- MoVC (Cmmm): PBEsol frequency of the lowest Γ-point optical mode (negative values denote imaginary frequencies) -104.1 cm⁻¹
- NaRuF6 (R-3): PBEsol (remark: doubtful: it relaxed to a cell whose proportions differ from the given one's by over 8%) frequency of the lowest Γ-point optical mode (negative values denote imaginary frequencies) 41.64 cm⁻¹
- titanium ruthenium iron germanide (TiRuFeGe) (No. 216), uniaxial strain ε = -1.5% along [001]: PET-OMat-S (machine-learned potential) frequency of the lowest Γ-point optical mode (negative values denote imaginary frequencies) 216.8 cm⁻¹
- Hf3Zr intermetallic (No. 25): PBEsol frequency of the lowest Γ-point optical mode (negative values denote imaginary frequencies) 65.60 cm⁻¹, λ 0.446, electron mean free path at 300 K 4.500 nm
- Al4InP3As2 (No. 44), biaxial ε∥ = -1.2%, (001) plane: GFN1-xTB (tight binding) frequency of the lowest Γ-point optical mode (negative values denote imaginary frequencies) 52.31 cm⁻¹
- Hf2RhCu3 intermetallic (No. 99): PBEsol frequency of the lowest Γ-point optical mode (negative values denote imaginary frequencies) 77.28 cm⁻¹
- HfP2O6F2 (No. 164): SevenNet-l3i5+D3(BJ) (machine-learned potential) frequency of the lowest Γ-point optical mode (negative values denote imaginary frequencies) 45.12 cm⁻¹
- potassium lithium selenide (KLiSe) (No. 187): WC frequency of the lowest Γ-point optical mode (negative values denote imaginary frequencies) 104.9 cm⁻¹
- 10H-ZnS (No. 186), biaxial ε∥ = -2.4%, (0001) plane: PBEsol frequency of the lowest Γ-point optical mode (negative values denote imaginary frequencies) 26.74 cm⁻¹, direction-averaged optical dielectric constant 6.105, n_avg (long-wavelength limit, mean over directions) 2.471, optical birefringence (extraordinary minus ordinary) 0.052; vs measured: unstrained ZnS (phase not stated): refractive index = 2.4 (approximate); unstrained ZnS (wurtzite, P63mc): size of the birefringence = 0.02; unstrained ZnS (zincblende, F-43m): electronic permittivity = 5.15
- CrB-type NiB: r2SCAN frequency of the lowest Γ-point optical mode (negative values denote imaginary frequencies) 204.3 cm⁻¹
- hafnium cobalt silicide (Hf4CoSi) (No. 97): PBEsol frequency of the lowest Γ-point optical mode (negative values denote imaginary frequencies) 23.50 cm⁻¹, 300 K lattice-scattering resistivity in the basal plane 255.4 micro-ohm cm, 300 K lattice-scattering resistivity along c 50.59 micro-ohm cm, λ 0.788, electron mean free path at 300 K 1.681 nm
- cesium oxide (CsO) (No. 64): r2SCAN frequency of the lowest Γ-point optical mode (negative values denote imaginary frequencies) 36.11 cm⁻¹, direction-averaged optical dielectric constant 3.034, n_avg (long-wavelength limit, mean over directions) 1.742
- Cs3Au2Br (Immm), at 2 GPa: PET-OMat-S (machine-learned potential) frequency of the lowest Γ-point optical mode (negative values denote imaginary frequencies) 16.25 cm⁻¹
- LaLu2Ga2 intermetallic (No. 139): PET-OMat-S (machine-learned potential) frequency of the lowest Γ-point optical mode (negative values denote imaginary frequencies) 53.04 cm⁻¹
- scandium oxide (Sc6O) (No. 162), under an applied pressure of 1 GPa: HSE06 frequency of the lowest Γ-point optical mode (negative values denote imaginary frequencies) 147.0 cm⁻¹
- AlGa3N2P2 (P3m1), on the lattice of AlGa3N2As2: r2SCAN (remark: doubtful: differences from other cells or methods may come from unequal k-meshes, smearings or other settings) frequency of the lowest Γ-point optical mode (negative values denote imaginary frequencies) 80.00 cm⁻¹
- Hf2NSe (No. 194): PBEsol frequency of the lowest Γ-point optical mode (negative values denote imaginary frequencies) 70.67 cm⁻¹, 300 K lattice-scattering resistivity in the basal plane 23.77 micro-ohm cm, 300 K lattice-scattering resistivity along c 35.03 micro-ohm cm, λ 0.635, electron mean free path at 300 K 4.752 nm
- Sn2PbSi (P-6m2), -1% uniaxial strain along [0001]: r2SCAN frequency of the lowest Γ-point optical mode (negative values denote imaginary frequencies) 19.52 cm⁻¹
- ZnSnSeO6 (P312), on the lattice of CdSnSeO6: PBEsol frequency of the lowest Γ-point optical mode (negative values denote imaginary frequencies) -43.68 cm⁻¹
- Mg2Co3Ga (R-3m): SevenNet-l3i5 (machine-learned potential) frequency of the lowest Γ-point optical mode (negative values denote imaginary frequencies) 99.49 cm⁻¹
- L12 AgPt3 (No. 221), uniaxial strain ε = -1% along [110]: r2SCAN frequency of the lowest Γ-point optical mode (negative values denote imaginary frequencies) 118.9 cm⁻¹
- PdNiIn2 (P4/mmm): PBEsol frequency of the lowest Γ-point optical mode (negative values denote imaginary frequencies) 102.0 cm⁻¹, 300 K lattice-scattering resistivity in the basal plane 9.919 micro-ohm cm, 300 K lattice-scattering resistivity along c 11.26 micro-ohm cm, λ 0.434, electron mean free path at 300 K 11.06 nm
- SrMg2InAl intermetallic (No. 107): PET-OMAD-S (machine-learned potential) frequency of the lowest Γ-point optical mode (negative values denote imaginary frequencies) 90.08 cm⁻¹
- H2HgF4 (C2/m), at 1.5 GPa: rVV10 frequency of the lowest Γ-point optical mode (negative values denote imaginary frequencies) 84.22 cm⁻¹
- TaCrMn (Imma): PET-OMat-S (machine-learned potential) frequency of the lowest Γ-point optical mode (negative values denote imaginary frequencies) 136.6 cm⁻¹
- KHBr2 (R-3m), -2.4% uniaxial strain along [1-100]: PBEsol frequency of the lowest Γ-point optical mode (negative values denote imaginary frequencies) 53.12 cm⁻¹
- indium cobalt nickel antimonide (In2CoNiSb2) (No. 160), biaxial ε∥ = -1%, (10-10) plane: r2SCAN frequency of the lowest Γ-point optical mode (negative values denote imaginary frequencies) 76.57 cm⁻¹
- potassium scandium selenide (KScSe2) (No. 166), in the KScS2 lattice: r2SCAN+D3(BJ)-ATM frequency of the lowest Γ-point optical mode (negative values denote imaginary frequencies) 149.6 cm⁻¹, direction-averaged optical dielectric constant 6.280, n_avg (long-wavelength limit, mean over directions) 2.506, optical birefringence (extraordinary minus ordinary) -0.452
- Al2GeO5 (No. 63): MACE-MPA-0 (machine-learned potential) frequency of the lowest Γ-point optical mode (negative values denote imaginary frequencies) 149.6 cm⁻¹
- CaC4Se4 (I41/amd): r2SCAN+D3(BJ) frequency of the lowest Γ-point optical mode (negative values denote imaginary frequencies) -35.37 cm⁻¹
- Cu2TlCsBr3Cl (No. 1), biaxial ε∥ = -2.4%, (001) plane: r2SCAN frequency of the lowest Γ-point optical mode (negative values denote imaginary frequencies) 17.80 cm⁻¹, direction-averaged optical dielectric constant 3.484, n_avg (long-wavelength limit, mean over directions) 1.867
- ilmenite-type ZnSnO3 (R-3), -1.5% biaxial strain in the (0001) plane: r2SCAN frequency of the lowest Γ-point optical mode (negative values denote imaginary frequencies) 123.8 cm⁻¹, direction-averaged optical dielectric constant 4.188, n_avg (long-wavelength limit, mean over directions) 2.046, optical birefringence (extraordinary minus ordinary) -0.051